{"formula": "Y2Ga2Te", "sg": "R-3m", "xc": "r²SCAN", "remark": "metallic, and in good metals electrons carry most of the heat", "electronic thermal conductivity κe at 300 K estimated using the Wiedemann-Franz law [W m⁻¹ K⁻¹]": 26, "bulk-to-shear modulus ratio": 1.37, "vl [km s⁻¹]": 4.79, "S-wave velocity VS [km s⁻¹]": 2.92, "mean acoustic wave velocity [km s⁻¹]": 3.22, "characteristic Debye temperature Θ [K]": 331, "amorphous limit of the lattice thermal conductivity [W m⁻¹ K⁻¹]": 0.70}
{"formula": "Ba2Mg5Sn3", "sg": "Ibam", "xc": "r²SCAN", "V/N [A^3/atom]": 29.8}
{"formula": "Sr2MgBiSb", "sg": "Cmc21", "xc": "r2SCAN+rVV10", "density-of-states mass of conduction electrons [m_e]": 0.42, "CB effective density of states at 300 K [per cm³]": 6.9e+18, "energy separation between the two lowest conduction bands [eV]": 0.88, "effective hole mass [m_e]": 0.50, "hole DOS mass mdh [m_e]": 0.70, "effective density of states in the valence band at 300 K [per cm³]": 1.5e+19}
{"formula": "SrPtZnGa2", "sg": "I-4m2", "xc": "r²SCAN", "width of the energy range where the principal components of Re ε differ in sign [eV]": 0.00, "absorptive part ε2 of the interband dielectric function averaged from 800 to 2500 nm": 28}
{"formula": "Ca2AuZn3", "sg": "Cm", "xc": "r²SCAN", "elastic stiffness C46 [GPa]": 8.6}
{"formula": "Li2RaSiS4", "sg": "I-42m", "xc": "r²SCAN", "m* of holes parallel to the (001) plane [m_e]": 1.2, "hole mass parallel to the c-axis [m_e]": 1.2}
{"formula": "RbLiO", "sg": "Pnma", "xc": "r²SCAN", "density-of-states mass of conduction electrons [m_e]": 0.43, "CB effective density of states at 300 K [per cm³]": 7e+18, "energy separation between the two lowest conduction bands [eV]": 1.47, "effective hole mass [m_e]": 13, "hole DOS mass mdh [m_e]": 29, "effective density of states in the valence band at 300 K [per cm³]": 4e+21}
{"formula": "Mg2Ag5Sn2", "sg": "Amm2", "xc": "r²SCAN", "interband imaginary permittivity ε″ at 3 eV": 10, "interband imaginary permittivity ε″ at 5 eV": 2.9}
{"formula": "HgCdSe2", "sg": "Cm", "xc": "r2SCAN+rVV10", "dE_g/dP [meV/GPa]": 31.1, "calculated V(dE_g/dV) [eV]": -1.66, "calculated direct-gap volume deformation potential aV [eV]": -1.66, "bulk modulus B [GPa]": 53.4}
{"formula": "Ti4CrRu3", "sg": "P4/mmm", "xc": "r²SCAN", "largest sphere-integrated spin magnetic moment [Bohr magnetons]": 1.99}
{"formula": "NaAgNpS3", "sg": "P2_1/m", "xc": "r²SCAN", "valence-band separation Ev1 − Ev2 within the VBM spin channel [eV]": 0.00}
{"formula": "Ga4Se3S", "sg": "P6_3mc", "xc": "r2SCAN+rVV10", "in-plane electron effective mass m*ab [m_e]": 0.39, "me* along c [m_e]": 0.51}